Q: What does AK13 give for orthorhombic Rb2PbTe2 [Ibam] (remark: doubtful)?
A: The mean electron effective mass is 3.67 m_e.